Simulation summary

## gas-phase dissociative ionization e⁻ + SiCpCl2 → SiCl2 + Cp⁺ + 2 e⁻
PBE0-D3(BJ)//ωB97X-D3(BJ) results
remark: not checked against measurements
thermochemical threshold at 0 K: 9.65 eV

## VO2⁻ + Br dissociation channel of electron attachment to an isolated VO2Br molecule
ωB97M-V//ωB97X-D3(BJ) results
remark: not checked against measurements; unsure, as CCSD(T) disagrees; the double hybrid and the other functionals disagree
thermochemical threshold at 0 K: 1.45 eV

## gas-phase ion-pair dissociation e⁻ + Si2HCl5 → Si(SiCl3)Cl2⁺ + H⁻ + e⁻, parent molecule: pentachlorodisilane
B2GP-PLYP-D3(BJ)//ωB97X-D3(BJ) results
remark: not checked against measurements
thermochemical threshold at 0 K: 10.65 eV

## gas-phase electron-impact dissociative ionization SiH3OO + e⁻ → SiH3⁺ + O2 + 2e⁻, parent molecule: silylperoxyl radical
r²SCAN-D4//ωB97X-D3(BJ) results
remark: not checked against measurements
thermochemical threshold at 0 K: 10.15 eV

## gas-phase electron-impact dissociative ionization C3F3 + e⁻ → CF⁺ + CF2C + 2e⁻, parent molecule: trifluoropropargyl radical
ωB97M-V//ωB97X-D3(BJ) results
remark: not checked against measurements
thermochemical threshold at 0 K: 14.28 eV

## gas-phase dissociative ionization e⁻ + tBuOH → OtBu⁺ (rearranged) + H + 2 e⁻, parent molecule: tert-butanol
B2GP-PLYP-D3(BJ)//ωB97X-D3(BJ) results
remark: this method's mean absolute error is over its lab check's limit
thermochemical threshold at 0 K: 10.23 eV

## gas-phase dissociative electron attachment e⁻ + BH2(NMe2) → BH2⁻ + NMe2
B2GP-PLYP-D3(BJ)//ωB97X-D3(BJ) results
remark: not checked against measurements; a ground state's spin is unsure
thermochemical threshold at 0 K: 5.46 eV

## gas-phase dissociative electron attachment e⁻ + Me2CO → CH3CO⁻ + CH3, parent molecule: acetone
CCSD(T)//ωB97X-D3(BJ) results
remark: not checked against measurements
thermochemical threshold at 0 K: 3.13 eV

## gas-phase dissociative electron attachment e⁻ + n-C3F7 → C2F4⁻ + CF3, parent molecule: heptafluoropropyl radical
ωB97M-V//ωB97X-D3(BJ) results
remark: not checked against measurements
thermochemical threshold at 0 K: 1.82 eV

## the gas-phase ion-pair formation e⁻ + GaCl2(PH3) → GaCl(PH3)⁺ + Cl⁻ + e⁻
r²SCAN-D4//ωB97X-D3(BJ) results
remark: not checked against measurements
thermochemical threshold at 0 K: 7.13 eV

## dissociative ionization of gas-phase SrH2 by electron impact to give SrH⁺ + H + 2e⁻
B2GP-PLYP-D3(BJ)//ωB97X-D3(BJ) results
remark: not checked against measurements
thermochemical threshold at 0 K: 7.54 eV

## gas-phase dissociative electron attachment e⁻ + HfCp(NMe2) → HfCp⁻ + NMe2
B2GP-PLYP-D3(BJ)//ωB97X-D3(BJ) results
remark: not checked against measurements; spin-contaminated
thermochemical threshold at 0 K: 3.68 eV